- rock-salt lithium bromide [Fm-3m], S_Br, 1/16 substitution: MACE-MPA-0 (machine-learned potential) substitution energy 2.12 eV
- In3P2As [P3m1], Cd_In (next to 3 As and 1 P), 1/12 substitution: PET-OMat-S (machine-learned potential) substitution energy 0.70 eV
- LaCu2Si2 [I4/mmm], Zn substituting for Cu, 1 in 10: r2SCAN substitution energy 0.10 eV
- HfNbSnS6 [P3m1], Se_S (site 5 of 6), 1/24 substitution: PET-OMat-S (machine-learned potential) (remark: doubtful: it includes the strain energy of another functional's geometry) substitution energy 0.18 eV
- In2Ga2Se3Te [P1], Br substituting for Se (site 1 of 3), under +1% of biaxial strain in the (100) plane (on the ordered crystal's own axes), 1 in 12: PET-OMAD-S+D3(BJ) (machine-learned potential) substitution energy 0.00 eV
- Ge2STe [Cm], Al_Ge (site 1 of 2), 1/18 substitution: PBE (remark: doubtful: it includes the strain energy of another functional's geometry) substitution energy -0.47 eV
- CaPtSi3 [I4mm], Sr_Ca, 1/5 substitution: PBEsol substitution energy -0.03 eV
- Sb2SSeTe [R3m], Zn substituting for Sb (3-fold site), 1 in 14: PET-OMat-S+D3(BJ) (machine-learned potential) substitution energy -0.45 eV
- In3Ga2AlN6 [Cm], Si_Ga (site 1 of 2), 1/6 substitution: BLYP+D3 (remark: doubtful: it includes the strain energy of another functional's geometry) substitution energy -0.61 eV
- NbWSe3Te [P3m1], Ta substituting for Nb, 1 in 4: r2SCAN (remark: doubtful: it includes the strain energy of another functional's geometry) substitution energy 0.23 eV
- TaNbN2 [P-6m2], C_N, 1/24 substitution: r2SCAN substitution energy 1.15 eV
- W4GeSi7 [Amm2], In_Si (site 1 of 5), 1/21 substitution: optB88-vdW (remark: doubtful: it includes the strain energy of another functional's geometry) substitution energy 1.86 eV